Crystal & Space group & Method & Result \\
\hline
BaCoTeO6 & C2 & r2SCAN+U and HSE06 & elastic stiffness C11 217 GPa; elastic stiffness C12 92.3 GPa; elastic stiffness C13 57.6 GPa; elastic stiffness C22 211 GPa; elastic stiffness C23 56.4 GPa; elastic stiffness C33 133 GPa \\
Bi6TiV2O16 & C2 & DFT-r2SCAN & elastic stiffness C46 4.5 GPa \\
InNbO4 & Pnc2 & DFT-r2SCAN & elastic stiffness C11 283 GPa; elastic stiffness C12 150 GPa; elastic stiffness C13 96.3 GPa; elastic stiffness C22 260 GPa; elastic stiffness C23 136 GPa; elastic stiffness C33 214 GPa \\
BaSrZn2F8 & I-4 & DFT-r2SCAN & elastic stiffness C16 11.0 GPa \\
MgZnS2 & P-4m2 & DFT-r2SCAN & elastic stiffness C11 114 GPa; elastic stiffness C12 32.8 GPa; elastic stiffness C13 57.7 GPa; elastic stiffness C33 91.7 GPa; elastic stiffness C44 36.3 GPa; elastic stiffness C66 14.7 GPa \\
CdZnSe2 & R3m & r2SCAN+rVV10 and r2SCAN & elastic stiffness C11 88.5 GPa; elastic stiffness C12 43.3 GPa; elastic stiffness C13 41.2 GPa; elastic stiffness C33 106 GPa; elastic stiffness C44 17.0 GPa; elastic stiffness C14 -7.6 GPa \\
LiMgAlF6 & P321 & DFT-r2SCAN & elastic stiffness C11 159 GPa; elastic stiffness C12 53.7 GPa; elastic stiffness C13 56.8 GPa; elastic stiffness C33 129 GPa; elastic stiffness C44 55.2 GPa; elastic stiffness C14 8.2 GPa \\
NH4MnAs3S6 & R3 & r2SCAN and PBEsol+U & elastic stiffness C15 -2.3 GPa \\